Computed values

Calculations on the reaction C3H9OSi* + H2O → C3H10OSi + OH* at a full inhibitor layer of (dimethylamino)trimethylsilane (bound by SiMe3(NMe2) + H* → SiC3H9* + C2H7N; 2.5 per nm²) on disordered RuO2 layer on Ru(0001), with 3.8 OH per nm² (a model of ruthenium's native oxide) (1.57 nm² cell) with RPBE//r2SCAN+rVV10 (remark: r2SCAN+rVV10 missed its lab check on layers' densities and losses; a higher saddle may lie on the way; its electronic state is in doubt; one patch of a glass that a learned potential made) yield an activation barrier (from the adsorbed state) of 1.10 eV and a transition-state energy (relative to the separated reactants) of 0.91 eV.

Calculations on the reaction Ru(tmm)(CO)3 → Ru(tmm)(CO)2* + CO (Ru(tmm)(CO)3 = tricarbonyl(trimethylenemethane)ruthenium) on α-cristobalite SiO2(101) with 4.9 NH2 per nm² (1.63 nm² cell) with ωB97M-V//r2SCAN+rVV10 (remark: r2SCAN+rVV10 missed its lab check on barriers; a lower path may exist; the slab has a lower form; the surface is metastable, as it has a lower form) yield an activation barrier (from the adsorbed state) of 1.53 eV and a transition-state energy (relative to the separated reactants) of 0.93 eV.

With HSE06-D3(BJ)//r2SCAN+rVV10, we obtain for the reaction O-H* + RuCpEt(CO)2 → O-Ru(C5H5)(CO)2* + C2H6 (RuCpEt(CO)2 = dicarbonyl(cyclopentadienyl)(ethyl)ruthenium) on wurtzite CoO(0001) with 5.7 bridging OH per nm² (a model of native cobalt oxide) (A = 1.40 nm² per cell) (remark: r2SCAN+rVV10 missed its lab check on barriers) an activation barrier (from the adsorbed state) of 1.75 eV and a transition-state energy (relative to the separated reactants) of 0.92 eV.

With r2SCAN+rVV10, we obtain for the reaction MoO2Br* + H2 → MoHOBr(OH)* on O-MoO₂Br*-bearing amorphous Ta₂O₅ surface with 4.7 OH per nm², made by O-H* + MoO₂Br₂ → O-MoO₂Br* + HBr (A = 1.27 nm² per cell) (remark: not checked against measurements; one patch of a glass that a learned potential made; the precursor's own reaction is doubtful; the reference surface relaxed to a lower form; the slab has a lower form) an activation barrier (from the adsorbed state) of 1.60 eV, a transition-state energy (relative to the separated reactants) of 1.50 eV and a reaction energy (from the separated reactants to the adsorbed products) of 0.50 eV.

With rev-vdW-DF2//r2SCAN+rVV10, we obtain for the reaction Ta(NtBu)(NMe2)3 → C10H26N4Ta* + H* (by C-H scission; Ta(NtBu)(NMe2)3 = (tert-butylimido)tris(dimethylamido)tantalum) on bare Cu(111) (1.48 nm² cell) (remark: r2SCAN+rVV10 missed its lab check on barriers) an activation barrier (from the adsorbed state) of 0.96 eV and a transition-state energy (relative to the separated reactants) of -0.44 eV.

Calculations on the reaction O-H* + SiMe3(NMe2) → O-SiMe3* + HNMe2 (SiMe3(NMe2) = (dimethylamino)trimethylsilane) on (001)-oriented monoclinic HfO₂ with an aminated surface of 3.8 NH₂ bridges and 3.8 OH bridges per nm² (A = 1.06 nm² per cell) with ωB97M-V//r2SCAN+rVV10 (remark: r2SCAN+rVV10 missed its lab check on barriers; an approximate top, which may be no true saddle; the slab has a lower form) yield an activation barrier (from the adsorbed state) of 1.88 eV and a transition-state energy (relative to the separated reactants) of 1.11 eV.

With HSE06-D3(BJ)//r2SCAN+rVV10, we obtain for the reaction Mo(PhEt)(PhEt·H)* + H2 → Mo(PhEt·H)(H2)* + PhEt (with the co-reactant's H-H bond parted) on amorphous TiO₂ (4.1 OH per nm²) after chemisorption of Mo(PhEt)2 as O-Mo(PhEt)(PhEt·H)* at O-H* sites, with no ligand released (A = 1.46 nm² per cell) (remark: not checked against measurements; a higher saddle may lie on the way; a lower path may exist; an unconfirmed saddle; its electronic state is in doubt; one patch of a glass that a learned potential made; the precursor's own reaction is doubtful) an activation barrier (from the adsorbed state) of 1.30 eV and a transition-state energy (relative to the separated reactants) of 1.18 eV.

With optB88-vdW//r2SCAN+rVV10, we obtain for the reaction RuH(dmpd)* + H2 → RuH2* + Hdmpd on Si(100)-(2×1), with one H on each dimer atom, carrying the product of Si-H* + Ru(dmpd)2 → Si-Ru(dmpd)* + Hdmpd (with further changes of bonds) (A = 1.18 nm² per cell) (remark: not checked against measurements; a higher saddle may lie on the way; includes a rearrangement of the surface; other bonds change too; the precursor's own reaction is doubtful) an activation barrier (from the adsorbed state) of 0.98 eV.